Simulation summary

| compound | symmetry | case | theory | remark | result |
|---|---|---|---|---|---|
| monoclinic hafnium oxide | - | complex of N at the O position and N at the O position (N_O–N_O), on the O site with 4 Hf neighbours at a mean 2.20 Å and the O site with 4 Hf neighbours at a mean 2.20 Å, net spin 1 μB at charge -1 and 0 μB at charge -2, in a metastable form at charge -2 | DFT-r2SCAN | one charge is never the lowest (negative U); the pair isn't bound at some charges; the host also self-traps holes; such energies were too low in their lab check | vertical transition energy for radiative hole capture, initial charge state -2 0.50 eV; E_opt (vertical), hole photoionization to the valence band from charge -1 2.39 eV |
| aluminum nitride (AlN) | - | N interstitial (Nᵢ), net spin 2 μB at charge +1 and 1 μB at charge 0 | DD-r²SCAN | such values missed their lab check | vertical emission energy for radiative capture of an electron by the defect in charge state +1 2.62 eV; vertical photoionisation energy for electron release from charge state 0 5.28 eV; vertical transition energy for radiative hole capture, initial charge state 0 1.36 eV; E_opt (vertical), hole photoionization to the valence band from charge +1 4.03 eV |
| silicon (Si) | - | complex of Se at a substitutional site and Sn at a substitutional site (Se_Si–Sn_Si), net spin 0 μB at charge +2 and 1 μB at charge +1 | DFT-r2SCAN | such energies were too low in their lab check | vertical emission energy for radiative capture of an electron by the defect in charge state +2 0.46 eV; vertical photoionisation energy for electron release from charge state +1 0.53 eV; vertical transition energy for radiative hole capture, initial charge state +1 0.25 eV; E_opt (vertical), hole photoionization to the valence band from charge +2 0.31 eV |
| anatase (titanium dioxide) | - | Mn at the Ti position (Mn_Ti), net spin 4 μB at charge -1 and 5 μB at charge -2 | DD-r²SCAN | a lower electronic state was found; the host also self-traps holes; such values missed their lab check | vertical transition energy for radiative hole capture, initial charge state -2 1.81 eV |
| α-Al2O3 | R-3c | interstitial Pt, net spin 0 μB at charge +4 and 1 μB at charge +3 | HISS | the same atoms are lower as another defect; an unsure charge correction; such values missed their lab check | vertical emission energy for radiative capture of an electron by the defect in charge state +4 4.73 eV; vertical photoionisation energy for electron release from charge state +3 8.54 eV; vertical transition energy for radiative hole capture, initial charge state +3 0.91 eV; E_opt (vertical), hole photoionization to the valence band from charge +4 4.71 eV |
| quartz (silica) | P3₂21 | complex of F at the O position and Sn at the Si position (F_O–Sn_Si), net spin 1 μB at charge 0 and 0 μB at charge -1, in a metastable form at charge -1 | DFT-HSE06 | it has rearranged away from the named sites; such energies were too low in their lab check | vertical emission energy for radiative capture of an electron by the defect in charge state 0 1.83 eV; vertical photoionisation energy for electron release from charge state -1 4.51 eV; vertical transition energy for radiative hole capture, initial charge state -1 3.32 eV; E_opt (vertical), hole photoionization to the valence band from charge 0 5.99 eV |
| rhombohedral lanthanum aluminate | - | O vacancy (V_O), net spin 0 μB at charge +2 and 1 μB at charge +1 | DFT-r2SCAN | such energies were too low in their lab check | vertical emission energy for radiative capture of an electron by the defect in charge state +2 0.49 eV; vertical photoionisation energy for electron release from charge state +1 2.79 eV; vertical transition energy for radiative hole capture, initial charge state +1 1.60 eV; E_opt (vertical), hole photoionization to the valence band from charge +2 3.90 eV |
| 4H-silicon carbide | - | complex of Sc at the Si position and a C interstitial (Sc_Si–Cᵢ), on the quasi-cubic site of Si, net spin 0 μB at charge -1 and 1 μB at charge -2 | DD-r²SCAN | such values missed their lab check | vertical emission energy for radiative capture of an electron by the defect in charge state -1 0.20 eV; vertical photoionisation energy for electron release from charge state -2 1.15 eV; vertical transition energy for radiative hole capture, initial charge state -2 2.35 eV; E_opt (vertical), hole photoionization to the valence band from charge -1 3.30 eV |
| gallium arsenide (GaAs) | - | complex of Te at the As position and an As vacancy (Te_As–V_As), net spin 1 μB at charge +1 and 0 μB at charge 0 | DFT-r2SCAN | one charge is never the lowest (negative U); such energies were too low in their lab check | vertical emission energy for radiative capture of an electron by the defect in charge state +1 0.35 eV; E_opt (vertical), hole photoionization to the valence band from charge +1 0.60 eV |
| cubic yttrium oxide | - | Cu at the Y position (Cu_Y), on the Y site with 6 O neighbours at a mean 2.28 Å, net spin 1 μB at charge -1 and 0 μB at charge -2 | DFT-HSE06 | it has rearranged away from the named sites; such energies were too low in their lab check | vertical emission energy for radiative capture of an electron by the defect in charge state -1 0.59 eV; vertical photoionisation energy for electron release from charge state -2 3.77 eV |
| carbon (C) | Fd-3m | complex of As at a substitutional site and a H interstitial defect (As_C–Hᵢ), net spin 0 μB at charge +2 and 1 μB at charge +1 | DFT-r2SCAN | the pair isn't bound at some charges; such energies were too low in their lab check | vertical emission energy for radiative capture of an electron by the defect in charge state +2 2.91 eV; E_opt (vertical), hole photoionization to the valence band from charge +2 1.45 eV |
| bixbyite indium oxide | Ia-3 | complex of N at the O position and an O vacancy (N_O–V_O), net spin 1 μB at charge +2 and 0 μB at charge +1, in a metastable form at charge +1 | DFT-HSE06 | one charge is never the lowest (negative U); the host also self-traps holes; such energies were too low in their lab check | vertical transition energy for radiative hole capture, initial charge state +1 0.26 eV; E_opt (vertical), hole photoionization to the valence band from charge +2 2.25 eV |
| monoclinic ZrO2 | P21/c | Ir on Zr's site, net spin 2 μB at charge +1 and 1 μB at charge 0 | HISS | the spin is unsure; the host also self-traps holes; such values missed their lab check | vertical transition energy for radiative hole capture, initial charge state 0 1.16 eV; E_opt (vertical), hole photoionization to the valence band from charge +1 3.03 eV |
| β-gallium oxide | - | Bi at the Ga position (Bi_Ga), on the Ga site with 6 O neighbours at a mean 2.00 Å, net spin 0 μB at charge +2 and 1 μB at charge +1 | DD-r²SCAN | the host also self-traps holes; such values missed their lab check | vertical transition energy for radiative hole capture, initial charge state +1 1.44 eV; E_opt (vertical), hole photoionization to the valence band from charge +2 4.08 eV |
| ordered Hf₀.₅Zr₀.₅O₂ | Pc | complex of Ga at the Hf position and an O vacancy (Ga_Hf–V_O), on the O site with 2 Hf + 1 Zr neighbours at a mean 2.11 Å, net spin 0 μB at charge -1 and 1 μB at charge -2 | DD-r²SCAN | the host also self-traps holes; such values missed their lab check | vertical transition energy for radiative hole capture, initial charge state -2 4.57 eV |
| gallium nitride (GaN) | - | complex of In at the Ga position and Zn at the Ga position (In_Ga–Zn_Ga), net spin 1 μB at charge 0 and 0 μB at charge -1 | DD-r²SCAN | such values missed their lab check | vertical emission energy for radiative capture of an electron by the defect in charge state 0 2.45 eV; E_opt (vertical), hole photoionization to the valence band from charge 0 1.24 eV |
| 2H-tungsten diselenide | - | N at the Se position (N_Se), net spin 1 μB at charge 0 and 0 μB at charge -1 | HISS | such values missed their lab check | vertical emission energy for radiative capture of an electron by the defect in charge state 0 1.19 eV; vertical photoionisation energy for electron release from charge state -1 1.25 eV; vertical transition energy for radiative hole capture, initial charge state -1 0.28 eV; E_opt (vertical), hole photoionization to the valence band from charge 0 0.35 eV |
| c-boron arsenide | - | Ti at the B position (Ti_B), net spin 0 μB at charge +1 and 1 μB at charge 0, in a metastable form at charge +1 | DD-r²SCAN | such values missed their lab check | vertical emission energy for radiative capture of an electron by the defect in charge state +1 1.49 eV; vertical photoionisation energy for electron release from charge state 0 1.56 eV; vertical transition energy for radiative hole capture, initial charge state 0 0.32 eV; E_opt (vertical), hole photoionization to the valence band from charge +1 0.39 eV |
| hexagonal La2O3 | P-3m1 | Fe on La's site, net spin 7 μB at charge +2 and 6 μB at charge +1 | DFT-HSE06 | such energies were too low in their lab check | vertical emission energy for radiative capture of an electron by the defect in charge state +2 3.36 eV |
| cuprite cuprous oxide | - | H interstitial defect (Hᵢ), net spin 1 μB at charge 0 and 0 μB at charge -1, in a metastable form at charge -1 | DD-r²SCAN | such values missed their lab check | vertical emission energy for radiative capture of an electron by the defect in charge state 0 0.26 eV; vertical photoionisation energy for electron release from charge state -1 0.56 eV; vertical transition energy for radiative hole capture, initial charge state -1 1.59 eV; E_opt (vertical), hole photoionization to the valence band from charge 0 1.88 eV |
| InGaZnO4 | P2/m | Li on Zn's site next to Sn on Ga's site, with its cations ordered, net spin 1 μB at charge +1 and 0 μB at charge 0 | HISS | such values missed their lab check | vertical emission energy for radiative capture of an electron by the defect in charge state +1 1.87 eV; E_opt (vertical), hole photoionization to the valence band from charge +1 2.17 eV |
| zinc-blende ZnS | F-43m | P at the S position (P_S), net spin 0 μB at charge +1 and 1 μB at charge 0 | HISS | a lower electronic state was found; such values missed their lab check | vertical emission energy for radiative capture of an electron by the defect in charge state +1 0.16 eV; E_opt (vertical), hole photoionization to the valence band from charge +1 3.76 eV |